Computed values

* ordered CaPd$_{2}$Sb$_{0.5}$As$_{1.5}$ [P$\bar{4}$m2]: r2SCAN V$_{zz}$ at the Ca nucleus 0.56 ×10²¹ V/m², EFG asymmetry (Ca) 0.29, Ca NQCC (absolute value) 0.557 MHz, highest Ca NQR frequency 0.118 MHz, V$_{zz}$ at the Sb nucleus -17.1 ×10²¹ V/m², EFG asymmetry (Sb) 0.00
* PtEuH$_{6}$ [R$\bar{3}$m]: r2SCAN V$_{zz}$ at the Eu nucleus 4.11 ×10²¹ V/m², EFG asymmetry (Eu) 0.00, Eu NQCC (absolute value) 89.7 MHz, highest Eu NQR frequency 26.9 MHz, V$_{zz}$ at the H nucleus 1.25 ×10²¹ V/m², EFG asymmetry (H) 0.19